Computed values

[HSE06] orthorhombic Ni₅Al₃ [Cmmm], cell chosen so that a < b (remark: not checked against measurements; this method has a lower state, which isn't used): ballistic conductance per unit area across the (111) plane = 0.589 ×10¹⁵ S/m², direction-averaged specific Sharvin conductance = 0.585 ×10¹⁵ S/m²
[r²SCAN] cubic Rh [Fm-3m] (remark: not checked against measurements): ballistic conductance per unit area across the (001) plane = 2.38 ×10¹⁵ S/m², ballistic conductance per unit area across the (110) plane = 2.32 ×10¹⁵ S/m², ballistic conductance per unit area across the (111) plane = 2.22 ×10¹⁵ S/m², direction-averaged specific Sharvin conductance = 2.33 ×10¹⁵ S/m²
[r²SCAN] SrPt3Al2 [P6/mmm] (remark: not checked against measurements; the lattice has imaginary phonons at 295 K in one or more functionals): ballistic conductance per unit area across the (0001) plane = 0.754 ×10¹⁵ S/m², ballistic conductance per unit area across the (10-10) plane = 0.266 ×10¹⁵ S/m², ballistic conductance per unit area across the (11-20) plane = 0.281 ×10¹⁵ S/m², ballistic conductance per unit area across the (10-11) plane = 0.641 ×10¹⁵ S/m², direction-averaged specific Sharvin conductance = 0.485 ×10¹⁵ S/m²
[LAK] CsCl-type LuPd (remark: not checked against measurements): ballistic conductance per unit area across the (001) plane = 0.795 ×10¹⁵ S/m², ballistic conductance per unit area across the (110) plane = 0.901 ×10¹⁵ S/m², ballistic conductance per unit area across the (111) plane = 0.945 ×10¹⁵ S/m², direction-averaged specific Sharvin conductance = 0.894 ×10¹⁵ S/m²
[HSE06] MnP-type WP [Pnma], DFT-r2SCAN optimised structure, b_0 < a_0 < c_0: ballistic conductance per unit area across the (001) plane = 0.295 ×10¹⁵ S/m², ballistic conductance per unit area across the (100) plane = 0.474 ×10¹⁵ S/m², ballistic conductance per unit area across the (010) plane = 0.414 ×10¹⁵ S/m², ballistic conductance per unit area across the (110) plane = 0.435 ×10¹⁵ S/m², ballistic conductance per unit area across the (101) plane = 0.408 ×10¹⁵ S/m², ballistic conductance per unit area across the (011) plane = 0.404 ×10¹⁵ S/m²
[r2SCAN + spin-orbit coupling] orthorhombic ZrCoP [Pnma], DFT-r2SCAN optimised structure, b_0 < a_0 < c_0: ballistic conductance per unit area across the (111) plane = 0.0655 ×10¹⁵ S/m²
[HSE06] tetragonal LuZnSn₂ [P4/nmm], r2SCAN-relaxed structure: ballistic conductance per unit area across the (001) plane = 0.408 ×10¹⁵ S/m², ballistic conductance per unit area across the (100) plane = 0.591 ×10¹⁵ S/m², ballistic conductance per unit area across the (110) plane = 0.546 ×10¹⁵ S/m², ballistic conductance per unit area across the (101) plane = 0.568 ×10¹⁵ S/m², ballistic conductance per unit area across the (111) plane = 0.537 ×10¹⁵ S/m²
[r²SCAN] tetragonal Zr₂Si [I4/mcm] (remark: not checked against measurements): ballistic conductance per unit area across the (001) plane = 0.525 ×10¹⁵ S/m², ballistic conductance per unit area across the (100) plane = 0.295 ×10¹⁵ S/m², ballistic conductance per unit area across the (110) plane = 0.291 ×10¹⁵ S/m², ballistic conductance per unit area across the (101) plane = 0.460 ×10¹⁵ S/m², ballistic conductance per unit area across the (111) plane = 0.423 ×10¹⁵ S/m², direction-averaged specific Sharvin conductance = 0.389 ×10¹⁵ S/m²
[PBEsol] orthorhombic SrAg [Pnma], crystal structure from r²SCAN, cell edges b, c, a in order of increasing length: ballistic conductance per unit area across the (111) plane = 0.349 ×10¹⁵ S/m²
[PBEsol] antifluorite Rh₂P, r2SCAN-relaxed structure: ballistic conductance per unit area across the (001) plane = 0.799 ×10¹⁵ S/m², ballistic conductance per unit area across the (110) plane = 0.771 ×10¹⁵ S/m², ballistic conductance per unit area across the (111) plane = 0.782 ×10¹⁵ S/m²
[LAK] ScPtGe [Pnma], r2SCAN structure, axes b < a < c: ballistic conductance per unit area across the (001) plane = 0.290 ×10¹⁵ S/m², ballistic conductance per unit area across the (100) plane = 0.380 ×10¹⁵ S/m², ballistic conductance per unit area across the (010) plane = 0.564 ×10¹⁵ S/m², ballistic conductance per unit area across the (110) plane = 0.506 ×10¹⁵ S/m², ballistic conductance per unit area across the (101) plane = 0.352 ×10¹⁵ S/m², ballistic conductance per unit area across the (011) plane = 0.519 ×10¹⁵ S/m²
[PBEsol] TlSr2CaCu2O7 [P4/mmm], r2SCAN structure: ballistic conductance per unit area across the (001) plane = 0.0476 ×10¹⁵ S/m², ballistic conductance per unit area across the (100) plane = 0.246 ×10¹⁵ S/m², ballistic conductance per unit area across the (110) plane = 0.243 ×10¹⁵ S/m², ballistic conductance per unit area across the (101) plane = 0.239 ×10¹⁵ S/m², ballistic conductance per unit area across the (111) plane = 0.238 ×10¹⁵ S/m²
[HSE06] A15 Mo₃Ir, r2SCAN-relaxed structure (remark: the lattice has imaginary phonons at 295 K in one or more functionals): ballistic conductance per unit area across the (001) plane = 0.663 ×10¹⁵ S/m², ballistic conductance per unit area across the (110) plane = 0.715 ×10¹⁵ S/m², ballistic conductance per unit area across the (111) plane = 0.744 ×10¹⁵ S/m²
[PBEsol] orthorhombic Rb₃Au₇ [Cmmm], after r2SCAN structural relaxation, unit cell with a < c < b: ballistic conductance per unit area across the (111) plane = 0.231 ×10¹⁵ S/m²
[PBEsol] NiBi3 [Pnma], r2SCAN structure, axes b < a < c (remark: without dispersion, so weakly bound layers or chains may lie too far apart): ballistic conductance per unit area across the (001) plane = 0.260 ×10¹⁵ S/m², ballistic conductance per unit area across the (100) plane = 0.242 ×10¹⁵ S/m², ballistic conductance per unit area across the (010) plane = 0.462 ×10¹⁵ S/m², ballistic conductance per unit area across the (110) plane = 0.436 ×10¹⁵ S/m², ballistic conductance per unit area across the (101) plane = 0.252 ×10¹⁵ S/m², ballistic conductance per unit area across the (011) plane = 0.445 ×10¹⁵ S/m²
[LAK] CsCl-type YCd, r2SCAN-relaxed structure: ballistic conductance per unit area across the (001) plane = 0.529 ×10¹⁵ S/m², ballistic conductance per unit area across the (110) plane = 0.593 ×10¹⁵ S/m², ballistic conductance per unit area across the (111) plane = 0.601 ×10¹⁵ S/m²
[r²SCAN] tetragonal Sr₂Pb₃ [P4/mbm], r2SCAN-relaxed structure: ballistic conductance per unit area across the (001) plane = 0.268 ×10¹⁵ S/m², ballistic conductance per unit area across the (100) plane = 0.342 ×10¹⁵ S/m², ballistic conductance per unit area across the (110) plane = 0.322 ×10¹⁵ S/m², ballistic conductance per unit area across the (101) plane = 0.346 ×10¹⁵ S/m², ballistic conductance per unit area across the (111) plane = 0.354 ×10¹⁵ S/m²
[RPBE] CaF2-type PtGa₂ (remark: not checked against measurements): ballistic conductance per unit area across the (001) plane = 0.916 ×10¹⁵ S/m², ballistic conductance per unit area across the (110) plane = 0.873 ×10¹⁵ S/m², ballistic conductance per unit area across the (111) plane = 0.913 ×10¹⁵ S/m², direction-averaged specific Sharvin conductance = 0.898 ×10¹⁵ S/m²
[HSE06] B2 ScCu [Pm-3m] (remark: not checked against measurements): ballistic conductance per unit area across the (001) plane = 0.753 ×10¹⁵ S/m², ballistic conductance per unit area across the (110) plane = 0.841 ×10¹⁵ S/m², ballistic conductance per unit area across the (111) plane = 0.874 ×10¹⁵ S/m², direction-averaged specific Sharvin conductance = 0.833 ×10¹⁵ S/m²
[r²SCAN] orthorhombic CuS₂ [Pnnm], r²SCAN geometry, c < a < b setting: ballistic conductance per unit area across the (001) plane = 0.584 ×10¹⁵ S/m², ballistic conductance per unit area across the (100) plane = 0.711 ×10¹⁵ S/m², ballistic conductance per unit area across the (010) plane = 0.492 ×10¹⁵ S/m², ballistic conductance per unit area across the (110) plane = 0.664 ×10¹⁵ S/m², ballistic conductance per unit area across the (101) plane = 0.614 ×10¹⁵ S/m², ballistic conductance per unit area across the (011) plane = 0.583 ×10¹⁵ S/m²
[LAK] orthorhombic Li₂Ga [Cmcm], r²SCAN geometry, c < a < b setting: ballistic conductance per unit area across the (001) plane = 0.568 ×10¹⁵ S/m², ballistic conductance per unit area across the (100) plane = 0.467 ×10¹⁵ S/m², ballistic conductance per unit area across the (010) plane = 0.362 ×10¹⁵ S/m², ballistic conductance per unit area across the (110) plane = 0.461 ×10¹⁵ S/m², ballistic conductance per unit area across the (101) plane = 0.508 ×10¹⁵ S/m², ballistic conductance per unit area across the (011) plane = 0.575 ×10¹⁵ S/m²
[PBEsol] B2 ScAl [Pm-3m] (remark: not checked against measurements): ballistic conductance per unit area across the (001) plane = 0.371 ×10¹⁵ S/m², ballistic conductance per unit area across the (110) plane = 0.381 ×10¹⁵ S/m², ballistic conductance per unit area across the (111) plane = 0.375 ×10¹⁵ S/m², direction-averaged specific Sharvin conductance = 0.377 ×10¹⁵ S/m²
[PBEsol] skutterudite LaRu₄Sb₁₂, r2SCAN-relaxed structure: ballistic conductance per unit area across the (001) plane = 0.197 ×10¹⁵ S/m², ballistic conductance per unit area across the (110) plane = 0.201 ×10¹⁵ S/m², ballistic conductance per unit area across the (111) plane = 0.204 ×10¹⁵ S/m²
[LAK] Zr6CuBi2 [P-62m], r2SCAN structure: ballistic conductance per unit area across the (0001) plane = 0.636 ×10¹⁵ S/m², ballistic conductance per unit area across the (10-10) plane = 0.186 ×10¹⁵ S/m², ballistic conductance per unit area across the (11-20) plane = 0.187 ×10¹⁵ S/m², ballistic conductance per unit area across the (10-11) plane = 0.563 ×10¹⁵ S/m²
[LAK] hexagonal La₂B₃Cl [P-6m2], r2SCAN-relaxed structure: ballistic conductance per unit area across the (0001) plane = 0.195 ×10¹⁵ S/m², ballistic conductance per unit area across the (10-10) plane = 0.162 ×10¹⁵ S/m², ballistic conductance per unit area across the (11-20) plane = 0.162 ×10¹⁵ S/m², ballistic conductance per unit area across the (10-11) plane = 0.185 ×10¹⁵ S/m²
[r²SCAN] orthorhombic SrPdTl₂ [Cmcm], after r2SCAN structural relaxation, unit cell with a < c < b: ballistic conductance per unit area across the (001) plane = 0.460 ×10¹⁵ S/m², ballistic conductance per unit area across the (100) plane = 0.533 ×10¹⁵ S/m², ballistic conductance per unit area across the (010) plane = 0.392 ×10¹⁵ S/m², ballistic conductance per unit area across the (110) plane = 0.519 ×10¹⁵ S/m², ballistic conductance per unit area across the (101) plane = 0.511 ×10¹⁵ S/m², ballistic conductance per unit area across the (011) plane = 0.461 ×10¹⁵ S/m²
[LAK] Chevrel-phase Mo₃S₄, r2SCAN-relaxed structure: ballistic conductance per unit area across the (0001) plane = 0.211 ×10¹⁵ S/m², ballistic conductance per unit area across the (10-10) plane = 0.189 ×10¹⁵ S/m², ballistic conductance per unit area across the (11-20) plane = 0.191 ×10¹⁵ S/m², ballistic conductance per unit area across the (10-11) plane = 0.198 ×10¹⁵ S/m²
[r²SCAN] orthorhombic Lu₄Ni₁₃C₄ [Cmmm], r²SCAN geometry, c < a < b setting: ballistic conductance per unit area across the (001) plane = 0.265 ×10¹⁵ S/m², ballistic conductance per unit area across the (100) plane = 0.282 ×10¹⁵ S/m², ballistic conductance per unit area across the (010) plane = 0.303 ×10¹⁵ S/m², ballistic conductance per unit area across the (110) plane = 0.316 ×10¹⁵ S/m², ballistic conductance per unit area across the (101) plane = 0.271 ×10¹⁵ S/m², ballistic conductance per unit area across the (011) plane = 0.282 ×10¹⁵ S/m²
[LAK] orthorhombic Pd₂Ga [Pnma], DFT-r2SCAN optimised structure, b_0 < a_0 < c_0: ballistic conductance per unit area across the (111) plane = 0.610 ×10¹⁵ S/m²
[LAK] L12 YPd₃ [Pm-3m], r2SCAN-relaxed structure: ballistic conductance per unit area across the (001) plane = 0.414 ×10¹⁵ S/m², ballistic conductance per unit area across the (110) plane = 0.447 ×10¹⁵ S/m², ballistic conductance per unit area across the (111) plane = 0.476 ×10¹⁵ S/m²
[r²SCAN] L12 Al3Zr [Pm-3m] (remark: not checked against measurements): ballistic conductance per unit area across the (001) plane = 0.772 ×10¹⁵ S/m², ballistic conductance per unit area across the (110) plane = 0.769 ×10¹⁵ S/m², ballistic conductance per unit area across the (111) plane = 0.762 ×10¹⁵ S/m², direction-averaged specific Sharvin conductance = 0.772 ×10¹⁵ S/m²
[LAK] orthorhombic ScPdGa [Pnma], DFT-r2SCAN optimised structure, b_0 < a_0 < c_0: ballistic conductance per unit area across the (001) plane = 0.415 ×10¹⁵ S/m², ballistic conductance per unit area across the (100) plane = 0.658 ×10¹⁵ S/m², ballistic conductance per unit area across the (010) plane = 0.535 ×10¹⁵ S/m², ballistic conductance per unit area across the (110) plane = 0.624 ×10¹⁵ S/m², ballistic conductance per unit area across the (101) plane = 0.614 ×10¹⁵ S/m², ballistic conductance per unit area across the (011) plane = 0.510 ×10¹⁵ S/m²